{"compound": "pair of neutral Se and Os atoms in vacuum", "system": "lowest-energy state found, ratio of the interatomic potential to the unscreened nuclear repulsion", "method": "scalar-relativistic r²SCAN", "remark": "not checked against measurements", "screening function of the repulsive pair potential at 0.8 Å": 0.0113, "screening function of the repulsive pair potential at 0.9 Å": 0.00782, "screening function of the repulsive pair potential at 1 Å": 0.00542}
{"compound": "an isolated pair of neutral Fe and Ge atoms", "system": "lowest electronic state found, the interaction energy over the bare nuclei's repulsion", "method": "scalar-relativistic r²SCAN", "remark": "not checked against measurements", "screening function of the repulsive pair potential at 0.6 Å": 0.0357, "screening function of the repulsive pair potential at 0.7 Å": 0.0249, "screening function of the repulsive pair potential at 0.8 Å": 0.0173, "screening function of the repulsive pair potential at 0.9 Å": 0.0118, "screening function of the repulsive pair potential at 1 Å": 0.00805, "screening function of the repulsive pair potential at 1.1 Å": 0.00543}
{"compound": "pair of neutral H and F atoms in vacuum", "system": "lowest-energy state found, ratio of the interatomic potential to the unscreened nuclear repulsion", "method": "scalar-relativistic r²SCAN", "remark": "not checked against measurements", "screening function of the repulsive pair potential at 0.25 Å": 0.290, "screening function of the repulsive pair potential at 0.3 Å": 0.220, "screening function of the repulsive pair potential at 0.35 Å": 0.163, "screening function of the repulsive pair potential at 0.4 Å": 0.116, "screening function of the repulsive pair potential at 0.45 Å": 0.0792, "screening function of the repulsive pair potential at 0.5 Å": 0.0496}
{"compound": "pair of neutral Br and Te atoms in vacuum", "system": "lowest-energy state found, ratio of the interatomic potential to the unscreened nuclear repulsion", "method": "scalar-relativistic r²SCAN", "remark": "not checked against measurements", "screening function of the repulsive pair potential at 2.2 Å": -0.000155, "screening function of the repulsive pair potential at 2.4 Å": -0.000230}
{"compound": "pair of neutral Kr and Bi atoms in vacuum", "system": "lowest-energy state found, ratio of the interatomic potential to the unscreened nuclear repulsion", "method": "scalar-relativistic r²SCAN", "remark": "not checked against measurements; lacks spin-orbit coupling, which matters here", "screening function of the repulsive pair potential at 1.8 Å": 0.000633, "screening function of the repulsive pair potential at 2 Å": 0.000363, "screening function of the repulsive pair potential at 2.2 Å": 0.000218, "screening function of the repulsive pair potential at 2.4 Å": 0.000145, "screening function of the repulsive pair potential at 2.6 Å": 0.000107, "screening function of the repulsive pair potential at 2.8 Å": 6.38e-05}
{"compound": "pair of neutral Cd and Sn atoms in vacuum", "system": "lowest-energy state found, ratio of the interatomic potential to the unscreened nuclear repulsion", "method": "scalar-relativistic r²SCAN", "remark": "not checked against measurements", "screening function of the repulsive pair potential at 1.4 Å": 0.00197, "screening function of the repulsive pair potential at 1.5 Å": 0.00137, "screening function of the repulsive pair potential at 1.6 Å": 0.000950, "screening function of the repulsive pair potential at 1.8 Å": 0.000440, "screening function of the repulsive pair potential at 2 Å": 0.000179, "screening function of the repulsive pair potential at 2.2 Å": 4.37e-05}
{"compound": "pair of neutral Ag and W atoms in vacuum", "system": "lowest-energy state found, ratio of the interatomic potential to the unscreened nuclear repulsion", "method": "scalar-relativistic r²SCAN", "remark": "not checked against measurements", "screening function of the repulsive pair potential at 0.9 Å": 0.00733, "screening function of the repulsive pair potential at 1 Å": 0.00498}
{"compound": "pair of neutral Lu and Ir atoms in vacuum", "system": "lowest-energy state found, ratio of the interatomic potential to the unscreened nuclear repulsion", "method": "scalar-relativistic r²SCAN", "remark": "not checked against measurements", "screening function of the repulsive pair potential at 0.45 Å": 0.0414, "screening function of the repulsive pair potential at 0.5 Å": 0.0323, "screening function of the repulsive pair potential at 0.6 Å": 0.0196, "screening function of the repulsive pair potential at 0.7 Å": 0.0123, "screening function of the repulsive pair potential at 0.8 Å": 0.00795, "screening function of the repulsive pair potential at 0.9 Å": 0.00516}
{"compound": "pair of neutral V and Cd atoms in vacuum", "system": "lowest-energy state found, ratio of the interatomic potential to the unscreened nuclear repulsion", "method": "scalar-relativistic r²SCAN", "remark": "not checked against measurements", "screening function of the repulsive pair potential at 0.6 Å": 0.0386, "screening function of the repulsive pair potential at 0.7 Å": 0.0254, "screening function of the repulsive pair potential at 0.8 Å": 0.0172, "screening function of the repulsive pair potential at 0.9 Å": 0.0121}
{"compound": "pair of neutral Cr and Tc atoms in vacuum", "system": "lowest-energy state found, ratio of the interatomic potential to the unscreened nuclear repulsion", "method": "scalar-relativistic r²SCAN", "remark": "not checked against measurements", "screening function of the repulsive pair potential at 0.25 Å": 0.177, "screening function of the repulsive pair potential at 0.3 Å": 0.140, "screening function of the repulsive pair potential at 0.35 Å": 0.109, "screening function of the repulsive pair potential at 0.4 Å": 0.0867, "screening function of the repulsive pair potential at 0.45 Å": 0.0700, "screening function of the repulsive pair potential at 0.5 Å": 0.0570}
{"compound": "an isolated pair of neutral Be and B atoms", "system": "lowest electronic state found, the interaction energy over the bare nuclei's repulsion", "method": "scalar-relativistic r²SCAN", "remark": "not checked against measurements", "screening function of the repulsive pair potential at 0.25 Å": 0.333, "screening function of the repulsive pair potential at 0.3 Å": 0.272, "screening function of the repulsive pair potential at 0.35 Å": 0.222, "screening function of the repulsive pair potential at 0.4 Å": 0.183, "screening function of the repulsive pair potential at 0.45 Å": 0.153, "screening function of the repulsive pair potential at 0.5 Å": 0.130}
{"compound": "pair of neutral He and Ar atoms in vacuum", "system": "lowest-energy state found, ratio of the interatomic potential to the unscreened nuclear repulsion", "method": "scalar-relativistic r²SCAN", "remark": "this method missed its lab check on noble gases' repulsion below 80 eV", "screening function of the repulsive pair potential at 2 Å": 0.00248, "screening function of the repulsive pair potential at 2.2 Å": 0.00127, "screening function of the repulsive pair potential at 2.4 Å": 0.000633, "screening function of the repulsive pair potential at 2.6 Å": 0.000309, "screening function of the repulsive pair potential at 2.8 Å": 0.000149}